Cl-terminated Si(001)-(2×1) under +1.5% in-plane strain, reaction H2(g) + Cl* → H* + HCl(g) (exchange with a surface group; the two bonds swap partners) at a surface Si atom, 2.44 nm² slab cell by HSE06-D3(BJ)//r²SCAN+rVV10 (remark: not checked against measurements) => adsorption energy prior to reaction, negative for binding -0.05 eV, reaction energy ΔE, separated reactants → separated products 0.76 eV, E(adsorbed products) − E(separated reactants), before desorption 0.60 eV, energy needed to release the adsorbed product into the gas phase 0.15 eV
F-terminated α-cristobalite SiO2(101) (4.9 F nm⁻²), etch step (*O)3SiF + CF4(g) → (*O)2SiF2 + *OCF3 (CF4 breaking the Si-O back bond), periodic slab with a lateral area of 1.63 nm² by r²SCAN+rVV10 (remark: not checked against measurements) => pre-reaction adsorption energy (negative = favorable) -0.24 eV, ΔE (separated reactants → product) 0.38 eV